DFT results

Calculations on In7P3As3Sb [Imm2] with r²SCAN yield a unit-cell edge length a of 4.304 angstrom, a b of 4.304 angstrom and a lattice constant c of 42.57 angstrom.
Calculations on a neutral platinum antisite on the titanium site in ZrTiPt2Si2 [P-4m2] (48-atom cell, from the pure elements) with revTPSS (remark: doubtful: it includes the strain energy of another functional's geometry) yield a formation energy of 4.14 eV.
With PBEsol, we obtain for molybdenum replacing tantalum (site 2 of 2) in LuScTa2O8 [P2] (1 in 4) a substitutional energy of 3.86 eV.
Calculations on a (110) film of Ca3Ga4Si2 (about 8 Å thick (on the ordered crystal's own axes)) with PBEsol yield a calculated E_gap of 0.00 eV.
With r²SCAN, we obtain for vanadium replacing silicon in thortveitite-type Sc2Si2O7 (1 in 8) a total spin moment m_s of the cell of 1 Bohr magnetons and a maximum site-projected spin moment of 0.781 Bohr magnetons.
Calculations on bismuth replacing tin in Pb5Sn2Se7 [P-1] (1 in 4) with HSE06 (remark: doubtful: it includes the strain energy of another functional's geometry) yield a substitutional energy of 0.52 eV.
Calculations on a neutral lanthanum vacancy in La2PtPd5 [Pbam] (32-atom cell, from the pure elements) with LDA (remark: doubtful: it includes the strain energy of another functional's geometry) yield a formation energy of 6.39 eV.
With r²SCAN, we obtain for the Nb2Co3Zn2(0001) surface [R-3m] (12.6 Å film) a surface formation energy of 1.23 J/m^2.
Calculations on Ni2Au3CuSn6 [P-3m1] with MGGAC yield a near-Fermi-level density of states (DOS, window half-width ≈ 0.4 eV) of 0.370 states/eV per atom.
With r²SCAN, we obtain for Mn substituting for Ir in MgIrGe [P4/nmm] (1 in 8) a substitutional energy of 0.60 eV.
With PBEsol, we obtain for a neutral H interstitial in MnCr2Se4 [P-1] (28-atom cell) a largest host-atom relaxation distance of 0.187 angstrom.
With SOGGA, we obtain for La3Mo2WN6 [C2/m] a volume of 13.8 Å^3/atom.
Calculations on Ag4AlGa3Te8 [P1] with PET-OMat-S (machine-learned potential) yield a speed of sound (shear waves, polycrystal) of 1.579 km s⁻¹ and a Debye temperature from elastic wave velocities of 167.2 K.
With rev-vdW-DF2+SOC, we obtain for the Pd3NiCu2(110) surface [P4/mmm] (6.2 Å film) a near-Fermi-level density of states (DOS, window half-width ≈ 0.2 eV) of 0.986 states/eV per atom, a maximum site-projected spin moment of 0.953 Bohr magnetons and a largest single-atom μ_orb (magnitude) of 0.158 Bohr magnetons.
Calculations on the GaAl4As5(100) surface [I-4m2] (6.0 Å film) with HSE06 yield a calculated E_gap of 0.92 eV.
Calculations on the V3Cr(110) surface [P4/mmm] (4.1 Å film) with PET-OMat-S (machine-learned potential) yield a surface formation energy of 2.60 J/m^2.